{"compound": "intermetallic Ru₅Pt", "space_group": "R32", "method": "DFT-r2SCAN", "remark": "without LO-TO splitting", "highest zone-center phonon frequency [cm⁻¹]": 242}
{"compound": "defect chalcopyrite HgAl₂S₄", "method": "DFT-PBEsol", "remark": "without LO-TO splitting", "highest zone-center phonon frequency [cm⁻¹]": 450}